First-principles data

crystal & space group & theory & atomic volume [Å3/atom] \\
\hline
AlGa2N3 & Cmc21 & r²SCAN & 11 \\